{"formula": "Fe₆AlBiN₂", "sg": "No. 225", "xc": "HSE", "magnetic moment [μB per atom]": 1.5}
{"formula": "SnTiS2Se2", "sg": "P3m1", "case": "+0.5% biaxial strain in the (0001) plane", "xc": "B3LYP", "remark": "doubtful: the step to a band edge, which was taken from another method's bands, may not hold here", "calculated smallest direct gap [eV]": 1.447}
{"formula": "CoZnOSe", "sg": "No. 156", "xc": "GGA-PBEsol", "transverse speed of sound in a polycrystal [km/s]": 1.618, "elastic Debye temperature [K]": 217.7}
{"formula": "CuCdO₂", "sg": "No. 156", "xc": "MACE-MPA-0 (machine-learned potential)", "bulk modulus [GPa]": 97}